Computed values

r2SCAN meta-GGA gives WCrRhIr (space group Pmmm) (remark: metallic, and in good metals electrons carry most of the heat) a bulk over shear modulus of 1.69, a longitudinal sound speed of 5.68 km/s, a transverse sound speed of 3.27 km/s, a mean sound speed of 3.63 km/s, a Debye temperature of 449 K and a minimum lattice thermal conductivity of 1.2 W/(m K).
r²SCAN+rVV10 gives CsAcTe4 (space group P4/nbm) an energy above hull of 13 meV/atom, a cohesive energy of 3.66 eV/atom, a density of 5.89 g/cm³ and a formation energy with spin-orbit coupling of -1.215 eV/atom.
r2SCAN meta-GGA predicts that SrBe13 (space group Fm-3c) has a calculated band gap of 0.00 eV.
r²SCAN+rVV10 predicts that Sr2HgBiP (space group P2_1/m) has a mean Bader basin volume (Sr) of 21.5 Å³, a mean Bader basin volume (Hg) of 32.8 Å³, a mean Bader basin volume (Bi) of 50.1 Å³ and a mean Bader basin volume (P) of 35.4 Å³.
r2SCAN meta-GGA gives Ca2Rh2Al (space group C2/c) a nearest neighbours (Rh–Al) of 2.46 Å and a nearest neighbours (Ca–Rh) of 2.97 Å.
r²SCAN+rVV10 gives BaSr2Eu2Cl10 (space group I4/mmm) an electron density of states mass of 1.2 m_e, an effective density of conduction states at 300 K of 3.1e+19 per cm³, a distance to the next conduction band of its spin of 0.28 eV, a distance to the conduction bottom of the other spin of 0.15 eV, a hole density of states mass of 16 m_e and an effective density of valence states at 300 K of 1.5e+21 per cm³.
r2SCAN meta-GGA gives Y2Rh4Ge3Sb (space group P-4m2) a states at the Fermi level of 0.40 per eV per atom.
r2SCAN meta-GGA gives CaYCuSe2S (space group Cmcm) a gap slope with pressure of -20.8 meV/GPa, a calculated gap slope with log volume of 1.24 eV, a calculated least direct gap slope with log volume of 0.03 eV and a hydrostatic bulk modulus of 59.6 GPa.
r²SCAN+SOC gives Fischer's salt (K3Co(NO2)6) a valence spin splitting of 0.00 meV, a valence spin splitting coefficient α of 0.00 eV Å, a conduction spin splitting of 0.00 meV and a conduction spin splitting coefficient α of 0.00 eV Å.
r2SCAN meta-GGA predicts that Sr4AlSi3 (space group Pmm2) has a mean Bader charge (Sr) of 1.30 e, a mean Bader charge (Al) of -0.27 e and a mean Bader charge (Si) of -1.64 e.
r2SCAN meta-GGA gives Cr2CoRu (space group Immm) an elastic constant (C11) of 232 GPa, an elastic constant (C12) of 137 GPa, an elastic constant (C13) of 122 GPa, an elastic constant (C22) of 288 GPa, an elastic constant (C23) of 62.6 GPa and an elastic constant (C33) of 306 GPa.
r2SCAN meta-GGA predicts that Sr2Pt4Ge3As (space group P-4m2) has a unscreened plasma energy of free electrons of 4.49 eV, a least unscreened plasma energy over polarisations of 2.25 eV, a lowest plasmon of 14.68 eV, a plasmonic quality −ε1/ε2 at 633 nm of 0.63, a sunlight absorbed by an opaque piece of 38 % and a daylight through a 10 nm film of 37 %.
r2SCAN meta-GGA gives TiSnGeO6 (space group P-31c) a mean Bader basin volume (Ti) of 6.7 Å³, a mean Bader basin volume (Sn) of 10.1 Å³, a mean Bader basin volume (Ge) of 5.9 Å³ and a mean Bader basin volume (O) of 11.9 Å³.
HSE06 hybrid DFT gives AgS2Cl (space group C2/m) a calculated least direct gap of 1.10 eV and a calculated band gap with spin-orbit coupling of 0.87 eV.
r²SCAN+SOC predicts that cubic elpasolite Cs2KYF6 has a valence spin splitting of 0.00 meV, a valence spin splitting coefficient α of 0.00 eV Å, a conduction spin splitting of 0.00 meV and a conduction spin splitting coefficient α of 0.00 eV Å.
r2SCAN meta-GGA predicts that ScAgAuAl (space group F-43m) has a states at the Fermi level per eV per atom of its element (Sc 3d) of 0.75, a states at the Fermi level per eV per atom of its element (Ag 4d) of 0.063, a states at the Fermi level per eV per atom of its element (Au 5d) of 0.086 and a states at the Fermi level per eV per atom of its element (Al 3p) of 0.35.
r²SCAN+rVV10 gives K3Na2LiI6 (space group C2/m) an energy of formation of -1.55 eV/atom.
r2SCAN meta-GGA predicts that Ca3RhZn2 (space group Pnma) has a states at the Fermi level of 0.52 per eV per atom.
r2SCAN meta-GGA gives ZnMnScS4 (space group Imma) a log moment slope with log volume of 0.38 and a hydrostatic bulk modulus of 81.5 GPa.
r2SCAN meta-GGA predicts that Y2NiGa (space group P2_1/m) has a mean Bader charge (Y) of 1.51 e, a mean Bader charge (Ni) of -1.59 e and a mean Bader charge (Ga) of -1.43 e.
r²SCAN+U gives SrCoO3 (space group Cmc2_1) a mean Bader charge (Sr) of 1.64 e, a mean Bader charge (Co) of 1.75 e and a mean Bader charge (O) of -1.13 e.
r2SCAN meta-GGA gives MgNiRh2 (space group I-4m2) an energy of formation of -0.14 eV/atom.
r2SCAN meta-GGA predicts that CaTi4Ir5 (space group P4/mmm) has a states at the Fermi level of 0.67 per eV per atom.
r2SCAN meta-GGA gives Mn4Pd5Pt4 (space group I4/m) an electrons per atom (filled shells, Mn 3d) of 5.4, a band centre from the Fermi level (filled shells, Mn 3d) of -3.07 eV, an electrons per atom (filled shells, Pd 4d) of 9.4, a band centre from the Fermi level (filled shells, Pd 4d) of -2.86 eV, an electrons per atom (filled shells, Pt 5d) of 9.1 and a band centre from the Fermi level (filled shells, Pt 5d) of -3.12 eV.
r2SCAN meta-GGA predicts that Ni20Ga3B6 (space group Fm-3m) has a colour CIELAB (L*) of 79, a colour CIELAB (a*) of 2, a colour CIELAB (b*) of 10 and a colour CIELAB (C*) of 10.
HSE06 hybrid DFT predicts that CuOsO4 (space group P2/c) has a calculated least direct gap of 0.09 eV.
r2SCAN meta-GGA gives BaSrMnZn2As2O2 (space group I4mm) a net moment of 0.00 μB/atom.
r2SCAN meta-GGA gives Mg2MoIr5B2 (space group P4/mbm) a unscreened plasma energy of free electrons of 3.75 eV, a least unscreened plasma energy over polarisations of 2.92 eV, a lowest plasmon of 17.10 eV, a sunlight absorbed by an opaque piece of 47 %, a daylight through a 10 nm film of 22 % and a width of hyperbolic range of 0.15 eV.
r²SCAN+U gives SrV2(PO4)2·2H2O (space group C2/m) a quadrupole coupling size (V) of 1.99 MHz, a highest NQR line (V) of 0.393 MHz, a field gradient Vzz (P) of 1.37 ×10²¹ V/m² and a field gradient's asymmetry (P) of 0.85.
HSE06 hybrid DFT predicts that Nowotny chimney-ladder Tc4Si7 has a calculated band gap of 1.74 eV.
r2SCAN meta-GGA predicts that Mg4ZrNb3N8 (space group R-3m) has an electrons per atom (filled shells, Zr 4d) of 2.2, a band centre from the Fermi level (filled shells, Zr 4d) of -4.98 eV, an electrons per atom (filled shells, Nb 4d) of 3.2, a band centre from the Fermi level (filled shells, Nb 4d) of -4.66 eV, an electrons per atom (filled shells, N 2p) of 4.4 and a band centre from the Fermi level (filled shells, N 2p) of -4.54 eV.
r²SCAN+rVV10 predicts that C10H7BF2N2O2 (space group P-1) has an elastic constant (C44) of 9.5 GPa, an elastic constant (C55) of 9.4 GPa, an elastic constant (C66) of 8.0 GPa, an elastic constant (C14) of 0.2 GPa, an elastic constant (C15) of 4.2 GPa and an elastic constant (C16) of 4.6 GPa.